Computed values

With r2SCAN, we obtain for a Ga atom (with a share of the trapped electrons; neighbours O at 1.84, 1.84 and 1.86 Å; nearest metal In at 2.57 Å; 3.54 Å from the defect) at interstitial H (charge -1; as a hydroxyl; nearest metals Zn at 2.6 Å, Zn at 2.7 Å, Zn at 2.8 Å, In at 2.9 Å and In at 3.3 Å) in a-InGaZnO4 model prepared by cooling at 270 K/ps (remark: such values missed their lab check; a learned potential made the glass; metals trap two of the electrons, and in HSE06 such forms are almost never as stable as charge +1; includes a lasting rearrangement of the glass) a ⁷¹Ga C_Q of 9.5 MHz and an EFG asymmetry parameter η of 0.44. With r2SCAN, we obtain for a Ga atom (neighbours O at 1.81, 1.82 and 1.84 Å; H at 1.69 Å; nearest metal Ga at 2.99 Å; 1.69 Å from the defect) at an O vacancy holding one H (charge +1; as H on metal; the missing O was bonded to 3 Ga; nearest metals Ga at 1.7 Å, Ga at 1.9 Å, Ga at 2.0 Å, Zn at 3.5 Å and Zn at 3.5 Å) in amorphous In-Ga-Zn oxide (In:Ga:Zn = 1:3:2) (remark: such values missed their lab check; a learned potential made the glass) a ⁷¹Ga C_Q of 22.7 MHz and an EFG asymmetry parameter η of 0.64. Calculations on a Ga atom (bonded to 4 O; 3.62 Å from the defect) at interstitial H (charge -1; as a hydroxyl; nearest metals Zn at 2.4 Å, Ga at 2.4 Å, Ga at 2.9 Å, Ga at 3.1 Å and Ga at 3.6 Å) in a-GaZnO (Ga:Zn = 5:1) with LAK on r2SCAN geometries (remark: such values missed their lab check; a learned potential made the glass; metals trap two of the electrons, and in HSE06 such forms are almost never as stable as charge +1; includes a lasting rearrangement of the glass) yield a ⁷¹Ga C_Q of -13.5 MHz. With r2SCAN, we obtain for a Ga atom (bonded to 4 O at 1.82 to 1.86 Å) in non-crystalline Ga2O3 (defect-free, quenched sample 4) (remark: such values missed their lab check; a learned potential made the glass) a ⁷¹Ga C_Q of -6.5 MHz and an EFG asymmetry parameter η of 0.30.